Formula	Symmetry	Case	Functional	Remark	Result
Si2CN4	Aea2	Pt substituting for Si, 12.5% Pt	HSE06	-	computed widest DOS gap near the Fermi level E_F 1.650 eV; computed energy separation between the highest filled and lowest empty states 1.650 eV
Y3ZnGa2 intermetallic	-	(110)-oriented film, ~10 Å thick, outermost Ga replaced by In	HSE06	-	computed E_gap 0.00 eV
Pb3SnS4	P21/m	(010) surface, 6.2 Å film	PBEsol	-	E_vac − E_VBM 4.27 eV
RuPd2Pt6 intermetallic	Immm, No. 71	-	PET-OMat-S (machine-learned potential)	-	incompressibility 221 GPa
Hf6C5 (hafnium carbide)	R-3m, No. 166	neutral vacant carbon site (3-fold site), supercell size: 33 atoms, chemical potential limit: C-rich	GAM	doubtful: it includes the strain energy of another functional's geometry	E_form 1.12 eV
Fe2Co3 intermetallic	R-3m, No. 166	(0001) face, film thickness 8.1 Å	PBEsol	-	computed E_gap 0.00 eV
Pt3AuSb8 (platinum gold antimonide)	R-3, No. 148	-	PET-OMat-S (machine-learned potential)	without LO-TO splitting	highest-frequency Γ mode without LO–TO splitting 181 cm-1
MgZn4Se5 (magnesium zinc selenide)	I-4, No. 82	-	PBEsol	-	Debye temperature (elastic) 263.4 K
Al3Ga4As4Sb3	P1, No. 1	substitutional germanium impurity at the arsenic site (site 3 of 4), substituted fraction x = 1/8	r2SCAN	-	substitutional energy 1.33 eV
SrGeN2	P21/c, No. 14	neutral vacant strontium site, periodic cell with 32 atoms	r2SCAN	-	net spin magnetisation per cell 2 Bohr magnetons; highest spin moment of any atom 0.593 Bohr magnetons
ScTeSe4	C2/m	sheet, 1 layer	HSE12s+SOC	-	electronic DOS in a window of about ±0.2 eV centered on the Fermi energy 0.431 states/eV per atom
magnesium heptaboride (MgB7)	C2/m, No. 12	substitutional lutetium impurity at the magnesium site (2-fold site), substituted fraction x = 1/8	SCAN+rVV10	doubtful: it includes the strain energy of another functional's geometry	substitutional energy -1.08 eV